crystal & space group & case & functional & result \\
\hline
SiC & P63mc & interstitial O at the C core of the basal 90° Shockley partial, 4H polytype, Burgers vector 1/3⟨1-100⟩, line along ⟨11-20⟩, glide plane (0001), core structure: glide set, with the double-period reconstruction, one defect per 12.3 Å of line & r²SCAN & distance from O to its nearest atom (at the core, charge +1) 1.76 Å; Löwdin charge of O (at the core, charge +1) -0.72 e; distance of its best site from the core's centre (charge +1) 0.2 Å; excess Voronoi volume of its best site in the clean core (charge +1) -1.1 % \\
gallium(III) antimonide (GaSb) & F4̄3m & O_i at the 30° Sb-core Shockley partial, Burgers vector 1/6⟨112⟩, line along ⟨110⟩, glide plane (111), core structure: glide set, with its core atoms paired along the line, one defect per 17.3 Å of line & r²SCAN & distance from O to its nearest atom (at the core, charge 0) 1.83 Å; Löwdin charge of O (at the core, charge 0) -0.78 e; distance of its best site from the core's centre (charge 0) 2.5 Å; excess Voronoi volume of its best site in the clean core (charge 0) 3.4 % \\
aluminium arsenide (AlAs) & F4̄3m & As-site O at the 30° Al-core Shockley partial, Burgers vector 1/6⟨112⟩, line along ⟨110⟩, glide plane (111), core structure: glide set, with its core atoms paired along the line, one defect per 16.1 Å of line & r²SCAN & distance from O to its nearest atom (in the bulk, charge +1) 1.93 Å; Löwdin charge of O (in the bulk, charge +1) -0.80 e \\